At the TASK level, interstitial Ga near the interface of amorphous HfO2 on amorphous In3GaZn2O8 (0.0 Å into the amorphous In3GaZn2O8 from interface 2, bonded to 4 O at charge +3, bonded to 1 Ga + 3 O at charge +1) (remark: one site in one model; a metastable level in HSE06; the glass itself may hold the carrier; includes a wider rearrangement of the stack; not converged with the cell's size; the same calculation in HSE06 missed its lab check) shows a Fermi level above the amorphous In<sub>3</sub>GaZn<sub>2</sub>O<sub>8</sub> VBM at which charge states +2 and +1 have equal formation energy of 1.63 eV.